Mg2BeTeSe2 (P3m1), temperature: 300 by r²SCAN+rVV10 → lattice thermal conductivity along the most conductive direction at 300 K (BTE, r2SCAN) 21.16 W/(m K), mean κ_lat at 300 K with no phonon–isotope scattering (r2SCAN phonon BTE) 20.91 W/(m K), fractional four-phonon contribution to the inverse lifetime of heat-carrying phonons at 300 K from Boltzmann transport theory at the r2SCAN level 13.6 %, phonon mean free path at 50% cumulative lattice thermal conductivity at 300 K (BTE, r2SCAN) 74.2 nm, a-axis lattice thermal conductivity at 300 K (r2SCAN, phonon BTE) 21.16 W/(m K), lattice thermal cond. κ_latt ∥ b (T = 300 K, r2SCAN, Boltzmann eq.) 21.16 W/(m K)
MgTe2 (Pbca), temperature: 300 by Boltzmann equation in r²SCAN+rVV10 → r2SCAN BTE lattice thermal conductivity at 300 K, averaged over x, y and z 2.99 W/(m K), lattice thermal conductivity along the least conductive direction at 300 K (BTE, r2SCAN) 2.87 W/(m K), lattice thermal conductivity anisotropy ratio κ_max/κ_min at 300 K (BTE, r2SCAN) 1.08, r2SCAN Boltzmann-equation mean phonon linewidth relative to frequency at 300 K 1.31 %, coherence fraction κ_C/(κ_P + κ_C) at 300 K from r2SCAN BTE calculations 4.22 %
Sr2HfO4 (Pbca), (100) surface by r2SCAN → surface energy 1.09 J m-2
MnPd2 (Pnma) by r²SCAN+DMFT at 600 K with a fixed double counting, paramagnetic, with an assumed rate for phonons → ρ(T = 600 K) calculated within DMFT 83 uOhm cm, Seebeck coefficient S of the paramagnetic phase at T = 600 K from DMFT 31 μV K⁻¹
CsGaHf2O6 (Immm) by r²SCANh, of the electrons alone, at long wavelengths → optical birefringence 0.161, index of refraction (n) 1.800
SrTaN2 (R-3m) by PBEsol → average volume per atom 12.9 A^3/atom
TlPb2LaSnSe4S (R3m), gap: HSE06, wavelength: 365, period: 100, width: 30, height: 100 by Meep, on r²SCAN with the gap of HSE06 → WGP extinction ratio at 365 nm 35.3 dB, TM transmittance of the wire-grid polarizer at 365 nm 71 %
alpha-GeTe by HSE06 → valence band complexity factor N_v*K* from HSE06 8.5, HSE06 hole effective mass along the lightest direction 0.18 m₀, largest principal hole effective mass (HSE06) 0.25 m₀, HSE06 minimum direct VB1–VB2 splitting near the VBM 1.54 eV, assured p-type complexity factor at the HSE06 level 8.5, assured m*_DOS,h (HSE06) 0.83 m₀
Y3MnNi8 (R3m) by r2SCAN → total magnetic moment per atom 0.45 μB/atom
NaAgIn2Se4 (P2/m) by strained cells' stresses (r²SCAN+rVV10) → P-wave modulus (AMSET input) 93 GPa
CaPd3P (Aea2) by r2SCAN → ρ 7.28 g/cm^3, energy relative to the most stable decomposition products -14 meV per atom, E_coh 4.41 eV/atom, N(E_F) 0.29 per eV per atom
Li11O6 (P6_3/mmc) by HSE06 → calculated energy band gap 2.68 eV
ordered Mg0.75Hg0.25S (P-43m) by PBEsol, with HSE06's band energies → momentum scattering time of holes 9 fs, μ_p along the axis of maximum hole mobility, from full matrix elements 10 cm²/(V s), absolute value of the Seebeck coefficient S at p = 10¹⁸ cm⁻³ (p-type, same model) 610 μV K⁻¹, m*_DOS,h (HSE06 bands) 3.05 m₀, electron mobility weighted by the density-of-states effective mass to the power 3/2 23 cm²/(V s), μ(m*_DOS/m_0)^(3/2) for holes 51 cm²/(V s)
antifluorite Rh2As by r2SCAN → r2SCAN resistivity of a square wire of width 8 nm at 300 K 17.9 uOhm cm
Cs2RbCa2VMo2O12 (C2/c) by r2SCAN → ρ 3.69 g/cm^3, energy relative to the most stable decomposition products 53 meV per atom, E_coh 5.38 eV/atom
Cd2InAsS2 (Cmc21), (100) surface by r²SCAN+rVV10 → surface energy 0.56 J m-2
YTiRuO6 (P2_1/c) by HSE06, on the structure from r²SCAN → ε_inf 6.52
cubic SrMoO3 (Pm-3m) by r2SCAN → average volume per atom 12.7 A^3/atom
IrPtP4 (P2_1/c), (010) face by r2SCAN → surface energy 1.77 J m-2
LaPt2B (P6_222) by Meep, on r²SCAN → dense-line contrast of the mask 94.2 %, best focus (BF) difference between two pitches on the photomask 7.5 nm
Ba2BiF2 (I4/mmm) by r²SCAN+rVV10 → 633 nm reflectivity contrast between light polarizations 57 points, average interband ε_2 from 800 to 2500 nm 0.0, mean absorption cross section per unit volume of a small sphere in water at wavelengths from 700 to 1350 nm 36.7 μm² per μm³, mean absorption cross section per unit volume of a small sphere in water at wavelengths from 400 to 700 nm 4.3 μm² per μm³
YAl3O6 (C2/m), (10-1) face by r2SCAN → surface energy 1.26 J m-2
BaPd5 (P6/mmm), (11-21) face by r2SCAN → WF 3.92 eV
Ag2Sn2Te3 (R-3m) by r2SCAN → ε_inf 28.04